DFT results

Compound & Space group & Method & Result \\
\hline
scandium magnesium carbide Sc₃MgC & C2/m & r²SCAN & net magnetic moment μ 0.3 Bohr magnetons per atom \\
GaPoCl & Pnnm & r²SCAN+rVV10 shifted to the HSE06 gap & refractive index n along [100] at λ = 589 nm 2.80; index of refraction for b-polarized light (589 nm) 2.66; index of refraction along c at a wavelength of 589 nm 3.36 \\
ferrous iodide & C2/m & r²SCAN+U+rVV10 & average QTAIM atomic volume of Fe 13.2 Å³; average QTAIM atomic volume of I 41.9 Å³ \\
SrLaRh₂Al₄ intermetallic & Amm2 & r²SCAN & elastic tensor component C44 27.3 GPa; elastic tensor component C55 38.0 GPa; elastic tensor component C66 66.8 GPa \\
SrMgCu intermetallic & P6̄2m & r²SCAN & unscreened free-carrier plasma energy ħω_p 3.87 eV; lowest principal unscreened plasma frequency 3.54 eV; lowest plasmon energy ħω_pl 10.60 eV; plasmonic quality factor −ε1/ε2 at 633 nm 1.3; solar-weighted absorptance of an optically thick sample 28 %; luminous transmittance of a 10 nm thick film 43 % \\
ThPu2O6 & P-3m1 & r²SCAN & VB effective density of states at 300 K 2.3e+20 cm^-3; splitting between the top valence band and the next same-spin band 0.41 eV; absolute VBM↑–VBM↓ separation 1.63 eV \\
potassium magnesium rhodium fluoride KMgRhF₆ & Imma & r²SCAN & per-atom electron population of the occupied K(3p) states 6.0; mean energy of the filled potassium 3p states measured from the valence band edge -12.60 eV; per-atom electron population of the occupied Rh(4d) states 7.0; mean energy of the filled rhodium 4d states measured from the valence band edge -1.97 eV; per-atom electron population of the occupied F(2p) states 5.7; mean energy of the filled fluorine 2p states measured from the valence band edge -4.20 eV \\
CsMnBi intermetallic & P4/nmm & r²SCAN+rVV10 shifted to the HSE06 gap & ordinary index no at 589 nm (E ⊥ c) 4.01; index of refraction along c at a wavelength of 589 nm 3.76 \\